A surface Hf atom (bonded to 4 O and 2 F, and to F of the adsorbate; 1.1 Å below the adsorbate-free surface's top heavy atom) beside intact adsorbed CHF3 on fluorinated monoclinic HfO2(001), with 7.6 bridging F per nm² (coverage 0.95 per nm²) was studied in HSE06 ΔSCF on r2SCAN+rVV10 geometries (remark: its lab check passed, but had no case like this; one of several forms of this termination; the surface is metastable, as it has a lower form; less sure for a transition metal in a compound), where its binding energy offset of the hafnium 4f7/2 photoemission peak from the substrate's own peak equals 0.25 eV.